DFT results

NaAlP2S6 (Fdd2), neutral S vacancy (site 1 of 3), 40-atom cell, from the pure elements by SevenNet-0 (machine-learned potential) → defect formation enthalpy ΔHf 0.71 eV
TaWCr4 (F-43m), neutral Ta vacancy, 24-atom cell, from the pure elements by r2SCAN meta-GGA → defect formation enthalpy ΔHf 4.00 eV
HfZrTiPd4As4 (P1, No. 1), neutral V_Pd center (site 4 of 4), 33-atom cell, from the pure elements by HSE06 hybrid DFT (remark: doubtful: it includes the strain energy of another functional's geometry) → defect formation enthalpy ΔHf 1.37 eV
Ag3Al4 (R3, No. 146), neutral Ag_Al center (site 1 of 2), 28-atom cell, Al-rich by r2SCAN meta-GGA → defect formation enthalpy ΔHf -0.19 eV
CaPtPb2O6 (Cmmm, No. 65), neutral H_i center, 30-atom cell, from the pure elements by DFT (PBEsol) → defect formation enthalpy ΔHf -0.59 eV
Ir4Ga3Al (P4/mmm, No. 123), neutral Al_Ga center (site 2 of 2), 32-atom cell, from the pure elements by vdW-DF-cx (remark: doubtful: it includes the strain energy of another functional's geometry) → defect formation enthalpy ΔHf -1.13 eV
MnFe14Ga (Cmmm, No. 65), neutral V_Fe center (site 6 of 6), 32-atom cell, from the pure elements by r2SCAN meta-GGA → defect formation enthalpy ΔHf 1.82 eV
Hf3S2Se3Te (Cm), neutral Te-on-Se antisite (site 1 of 3), 27-atom cell, from the pure elements by optB88-vdW (remark: doubtful: it includes the strain energy of another functional's geometry) → defect formation enthalpy ΔHf 0.89 eV
TiNbMo2Al12 (I4/mmm), neutral Mo vacancy, 32-atom cell, from the pure elements by OFR2 (remark: doubtful: it includes the strain energy of another functional's geometry) → defect formation enthalpy ΔHf 1.53 eV
Sc3In2GaN6 (P-3m1, No. 164), neutral O_i center, 36-atom cell, from the pure elements by r²SCAN+D3(BJ) → defect formation enthalpy ΔHf 0.05 eV
Mn3TeO8 (P2, No. 3), neutral V_O center (site 1 of 4), 24-atom cell, from the pure elements by HSE06 hybrid DFT (remark: doubtful: it includes the strain energy of another functional's geometry) → defect formation enthalpy ΔHf 1.38 eV
LuCu2Si2 (I4/mmm), neutral Cu-on-Si antisite, 25-atom cell, from the pure elements by HSE06 hybrid DFT (remark: doubtful: it includes the strain energy of another functional's geometry) → defect formation enthalpy ΔHf 1.18 eV
Ag3GaBi3S8 (R-3m, No. 166), neutral V_Bi center, 30-atom cell, from the pure elements by r2SCAN meta-GGA → defect formation enthalpy ΔHf 2.99 eV
InAlN2 (P3m1, No. 156), neutral V_N center (next to 3 Al and 1 In), 36-atom cell, from the pure elements by r2SCAN meta-GGA → defect formation enthalpy ΔHf 4.40 eV
ZrIrPdAl (F-43m), neutral Al vacancy, 32-atom cell, from the pure elements by r2SCAN meta-GGA → defect formation enthalpy ΔHf 2.54 eV
HfTi4MoN6 (C2/m, No. 12), neutral V_N center (next to 2 Hf and 4 Ti), 36-atom cell, from the pure elements by r²SCAN+D3(BJ) (remark: doubtful: it includes the strain energy of another functional's geometry) → defect formation enthalpy ΔHf 3.38 eV
ZnO (P3m1, No. 156), neutral V_O center (site 2 of 5), 30-atom cell, O-rich by WC (remark: doubtful: it includes the strain energy of another functional's geometry) → defect formation enthalpy ΔHf 4.14 eV
NbOCl2Br (C2, No. 5), neutral V_Nb center, 30-atom cell, from the pure elements by MACE-MPA-0 (machine-learned potential) (remark: doubtful: it includes the strain energy of another functional's geometry) → defect formation enthalpy ΔHf 9.47 eV
Li2AuGe (F-43m), neutral Li-on-Au antisite, 32-atom cell, from the pure elements by r²SCAN+rVV10 (remark: doubtful: it includes the strain energy of another functional's geometry) → defect formation enthalpy ΔHf 0.71 eV
SrPt3P (C2/m, No. 12), neutral V_Sr center, 30-atom cell, from the pure elements by PET-OMat-S (machine-learned potential) → defect formation enthalpy ΔHf 3.71 eV
Ge3C2 (I-4m2, No. 119), neutral V_Ge center (site 4 of 4), 50-atom cell, Ge-rich by r2SCAN meta-GGA → defect formation enthalpy ΔHf -4.56 eV
Hf2PtS4Se2 (P3m1, No. 156), neutral V_S center (site 4 of 4), 36-atom cell, from the pure elements by rVV10 (remark: doubtful) → defect formation enthalpy ΔHf 4.33 eV
CsClF2 (R-3m), neutral Cl vacancy, 32-atom cell, from the pure elements by HSE06 hybrid DFT (remark: doubtful: it includes the strain energy of another functional's geometry) → defect formation enthalpy ΔHf 2.67 eV
Y5Ir3 (Cc, No. 9), neutral V_Ir center (10-fold site), 32-atom cell, Y-rich by r2SCAN meta-GGA → defect formation enthalpy ΔHf 0.54 eV
LuLaO2 (R-3m, No. 166), neutral H_i center, 28-atom cell, from the pure elements by MACE-MPA-0 (machine-learned potential) → defect formation enthalpy ΔHf -0.28 eV
TaPtAl (F-43m), neutral Al-on-Pt antisite, 24-atom cell, from the pure elements by optB86b-vdW (remark: doubtful: it includes the strain energy of another functional's geometry) → defect formation enthalpy ΔHf 4.97 eV
In2Al2AsSb3 (P1, No. 1), neutral V_Al center (next to 2 As and 2 Sb), 32-atom cell, from the pure elements by MACE-MPA-0 (machine-learned potential) → defect formation enthalpy ΔHf 1.47 eV
Sr2ZrTiO6 (I4/m, No. 87), neutral V_Sr center, 30-atom cell, from the pure elements by r2SCAN meta-GGA → defect formation enthalpy ΔHf 9.62 eV
HfTa5C5 (C2/m), neutral Ta vacancy (site 1 of 3), 33-atom cell, from the pure elements by r²SCAN+SOC (remark: doubtful: it includes the strain energy of another functional's geometry) → defect formation enthalpy ΔHf 3.60 eV
Y2Pt5Si2 (P4/mmm), neutral Si vacancy, 36-atom cell, from the pure elements by r2SCAN meta-GGA → defect formation enthalpy ΔHf 2.25 eV
Hf3GaN2 (P6_3/mmc, No. 194), neutral B_i center, 48-atom cell, from the pure elements by r2SCAN meta-GGA → defect formation enthalpy ΔHf 0.35 eV
Bi2Te3, neutral V_Bi center (6-fold site) in a sheet, 30-atom cell, Bi-rich by MS1 (remark: doubtful: it includes the strain energy of another functional's geometry) → defect formation enthalpy ΔHf 1.98 eV